According to DFT (r2SCAN), a (110)-oriented surface of MnP-type zirconium monotelluride (8.3 Å thick) has a mean distance to the nearest neighbour of 2.841 Å, a distance between the film's outermost nuclei of 8.418 Å and a shortest distance between two atoms of 2.764 Å.
According to DFT-PBEsol, the (100) surface of Mg2LaSnGe (I4mm) (13.2 Å film) has a mean distance to the nearest neighbour of 2.819 Å, a distance between the film's outermost nuclei of 11.64 Å and a shortest distance between two atoms of 2.644 Å.
At the hybrid DFT (HSE06) level, a (010)-oriented surface of RbGeF$_2$Cl (P2$_1$/m) (9.0 Å thick) shows a mean distance to the nearest neighbour of 2.130 Å, a distance between the film's outermost nuclei of 8.866 Å and a shortest distance between two atoms of 1.808 Å.
According to DFT (r2SCAN), a (11$\bar{2}$0)-oriented surface of CdHgZnTe$_3$ (P3m1) (6.7 Å thick) has a mean distance to the nearest neighbour of 2.705 Å, a distance between the film's outermost nuclei of 5.107 Å and a shortest distance between two atoms of 2.590 Å.
At the DFT-PBEsol level, a (101)-oriented surface of Fe$_8$N (I4/mmm) (16.5 Å thick) shows a mean distance to the nearest neighbour of 1.998 Å, a distance between the film's outermost nuclei of 14.94 Å and a shortest distance between two atoms of 1.800 Å.
At the DFT (r2SCAN) level, a (010)-oriented surface of La$_2$ZnSi (P2$_1$/m) (8.2 Å thick) shows a mean distance to the nearest neighbour of 2.795 Å, a distance between the film's outermost nuclei of 6.375 Å and a shortest distance between two atoms of 2.478 Å.
According to hybrid DFT (HSE06), the (010) surface of Sc2In2GaN5 (Immm) (9.1 Å film) has a mean distance to the nearest neighbour of 2.194 Å, a distance between the film's outermost nuclei of 6.908 Å and a shortest distance between two atoms of 2.090 Å.
According to DFT (r2SCAN), a (001)-oriented surface of Ti$_2$Al (Pnma) (12.6 Å thick) has a mean distance to the nearest neighbour of 2.736 Å, a distance between the film's outermost nuclei of 11.20 Å and a shortest distance between two atoms of 2.668 Å.
According to r2SCAN+D3(BJ), a two-dimensional structure of Bi$_2$PoSe$_2$ (R3m) (1-layer-thick film) has a mean distance to the nearest neighbour of 3.000 Å, a height between the outermost atoms of 7.162 Å and a lattice constant a of 4.239 Å.
According to DFT (r2SCAN), a (10$\bar{1}$1)-oriented surface of Pd$_2$AuBi$_4$ (R$\bar{3}$m) (11.8 Å thick) has a mean distance to the nearest neighbour of 2.837 Å, a distance between the film's outermost nuclei of 10.36 Å and a shortest distance between two atoms of 2.772 Å.
At the DFT (r2SCAN) level, a (001)-oriented surface of CrB-type strontium monogermanide (14.5 Å thick) shows a mean distance to the nearest neighbour of 2.917 Å, a distance between the film's outermost nuclei of 13.07 Å and a shortest distance between two atoms of 2.521 Å.
According to DFT (r2SCAN), the (100) surface of LaAu2In2 (I4/mmm) (8.7 Å film) has a mean distance to the nearest neighbour of 2.852 Å, a distance between the film's outermost nuclei of 7.134 Å and a shortest distance between two atoms of 2.738 Å.
According to DFT (r2SCAN), a (001)-oriented surface of V$_2$MoO$_6$ (P4$_2$/mnm) (8.2 Å thick) has a mean distance to the nearest neighbour of 1.855 Å, a distance between the film's outermost nuclei of 7.046 Å and a shortest distance between two atoms of 1.796 Å.
At the DFT (r2SCAN) level, a (10$\bar{1}$0)-oriented surface of La$_2$AsTe (R$\bar{3}$m) (11.4 Å thick) shows a mean distance to the nearest neighbour of 2.999 Å, a distance between the film's outermost nuclei of 12.11 Å and a shortest distance between two atoms of 2.822 Å.
According to DFT (r2SCAN), a (110)-oriented surface of Y$_4$AgZn (P4/mmm) (10.0 Å thick) has a mean distance to the nearest neighbour of 3.019 Å, a distance between the film's outermost nuclei of 7.449 Å and a shortest distance between two atoms of 3.014 Å.
According to DFT (r2SCAN), the (110) surface of Mg4In2N (I41/amd) (7.7 Å film) has a mean distance to the nearest neighbour of 2.324 Å, a distance between the film's outermost nuclei of 6.521 Å and a shortest distance between two atoms of 1.982 Å.
At the DFT-PBEsol level, a (11$\bar{2}$0) slab of ZnAlPS (thickness ≈ 13 Å, indices referred to the ordered cell, As substituted for the outermost P) shows a mean distance to the nearest neighbour of 2.307 Å, a height between the outermost atoms of 12.29 Å and a distance from a replaced site to the nearest atom of the rest of the film of 2.370 Å.
At the DFT-PBEsol level, a (010)-oriented surface of TlFeBr$_3$ (Pnma) (7.6 Å thick) shows a mean distance to the nearest neighbour of 2.543 Å, a distance between the film's outermost nuclei of 8.700 Å and a shortest distance between two atoms of 2.387 Å.
According to DFT-PBEsol, a (11$\bar{2}$0)-oriented surface of ordered YTe$_{0.5}$Se$_{0.5}$ (P6$_3$/mmc) (8.2 Å thick) has a mean distance to the nearest neighbour of 2.819 Å, a distance between the film's outermost nuclei of 6.582 Å and a shortest distance between two atoms of 2.718 Å.
According to DFT-PBEsol, a (0001) film of Rh2Ni3 (about 10 Å thick ({111} on the underlying cubic axes), with Co for the outermost Ni) has a mean distance to the nearest neighbour of 2.532 Å, a height between the outermost atoms of 8.299 Å and a distance from a replaced site to the nearest atom of the rest of the film of 2.519 Å.
According to DFT-PBEsol, a (101) film of CoIn2 (about 8 Å thick, with Ni for the outermost Co) has a mean distance to the nearest neighbour of 2.569 Å, a height between the outermost atoms of 6.876 Å and a distance from a replaced site to the nearest atom of the rest of the film of 2.531 Å.
At the DFT-PBEsol level, a (111) slab of Cs$_2$MnBr$_6$ (thickness ≈ 12 Å, indices referred to the ordered cell, Tl substituted for the outermost Cs) shows a mean distance to the nearest neighbour of 2.658 Å, a height between the outermost atoms of 8.883 Å and a distance from a replaced site to the nearest atom of the rest of the film of 3.243 Å.
According to DFT (r2SCAN), the (110) surface of Sc4PdGa3 (P4/mmm) (9.4 Å film) has a mean distance to the nearest neighbour of 2.824 Å, a distance between the film's outermost nuclei of 7.273 Å and a shortest distance between two atoms of 2.636 Å.
At the hybrid DFT (HSE06) level, a (11$\bar{2}$0)-oriented surface of InAl$_4$N$_2$P$_3$ (R3m) (5.5 Å thick) shows a mean distance to the nearest neighbour of 2.053 Å, a distance between the film's outermost nuclei of 4.368 Å and a shortest distance between two atoms of 1.790 Å.
According to DFT (r2SCAN), a (110)-oriented surface of Zr$_2$NbBi (P4/mmm) (10.4 Å thick) has a mean distance to the nearest neighbour of 2.940 Å, a distance between the film's outermost nuclei of 8.750 Å and a shortest distance between two atoms of 2.846 Å.
According to DFT (r2SCAN), the (010) surface of Ti3VC2N2 (Cm) (7.4 Å film) has a mean distance to the nearest neighbour of 1.990 Å, a distance between the film's outermost nuclei of 6.108 Å and a shortest distance between two atoms of 1.859 Å.
At the r2SCAN+D3(BJ) level, a sheet of CuAlTe2 (Pm) (1 layer) shows a mean distance to the nearest neighbour of 2.630 Å, a height between the outermost atoms of 3.394 Å, a lattice constant a of 4.075 Å and a lattice constant b of 4.081 Å.
At the DFT (r2SCAN) level, a (110)-oriented surface of AuInSn (F$\bar{4}$3m) (7.0 Å thick) shows a mean distance to the nearest neighbour of 2.826 Å, a distance between the film's outermost nuclei of 4.942 Å and a shortest distance between two atoms of 2.769 Å.
According to DFT (r2SCAN), a (10$\bar{1}$0)-oriented surface of Fe$_5$Sn (P$\bar{3}$m1) (3.5 Å thick) has a mean distance to the nearest neighbour of 2.373 Å, a distance between the film's outermost nuclei of 2.639 Å and a shortest distance between two atoms of 2.275 Å.
According to DFT-PBEsol, a (100) slab of Zr$_2$ZnAl (approximately 11 Å in thickness, {110}-oriented in the parent tetragonal frame, thallium in place of the outermost aluminum) has a mean distance to the nearest neighbour of 2.886 Å, a height between the outermost atoms of 9.081 Å and a distance from a replaced site to the nearest atom of the rest of the film of 3.019 Å.
According to DFT (r2SCAN), a (010)-oriented surface of Cu$_3$GeO$_4$ (Pmn2$_1$) (10.9 Å thick) has a mean distance to the nearest neighbour of 1.829 Å, a distance between the film's outermost nuclei of 9.435 Å and a shortest distance between two atoms of 1.755 Å.
At the DFT (r2SCAN) level, a (110)-oriented surface of Co$_3$CuAl$_2$ (P4mm) (7.9 Å thick) shows a mean distance to the nearest neighbour of 2.431 Å, a distance between the film's outermost nuclei of 6.371 Å and a shortest distance between two atoms of 2.346 Å.